Calculated properties

With r²SCAN+rVV10, we obtain for a neutral Se vacancy (site 4 of 4) in W3MoSe8 (Pmm2) (24-atom cell) a calculated maximum bandgap in the neighbourhood of the Fermi energy of 0.446 eV and a calculated ε(lowest unoccupied) − ε(highest occupied) of 0.446 eV.